Ga2PN (P3m1)
functional: DFT-LDA
DOS within ~0.2 eV of EF: 0.080 states/eV per atom

B2 ScZn
functional: LDA+SOC
DOS within ~0.2 eV of EF: 1.013 states/eV per atom

HfAu4 (I4/m)
functional: DFT-LDA
DOS within ~0.2 eV of EF: 0.285 states/eV per atom

CsCo2P2 (I4/mmm), +0.8% [001] uniaxial strain
functional: GAM
DOS within ~0.2 eV of EF: 0.646 states/eV per atom
ΔE vs. the undeformed cell: 0.155 meV/atom
uniaxial stress σ (positive in tension): 0.522 GPa

LiMgPtSb (F-43m)
functional: r2SCAN+SOC
DOS within ~0.2 eV of EF: 0.080 states/eV per atom

Ti2Te (P63/mmc)
functional: HISS
DOS within ~0.2 eV of EF: 0.492 states/eV per atom

ordered Hf0.5Zr1.5Au (P4mm)
functional: r2SCAN meta-GGA
DOS within ~0.2 eV of EF: 0.403 states/eV per atom

CrB-type MoB, +1% (010) biaxial strain, out-of-plane dimension fixed
functional: r2SCAN meta-GGA
DOS within ~0.2 eV of EF: 0.430 states/eV per atom
average band velocity magnitude at EF: 5.972 10⁵ m/s
ΔE vs. the undeformed cell: 4.765 meV/atom
⟨σ∥⟩ (tension positive): 7.142 GPa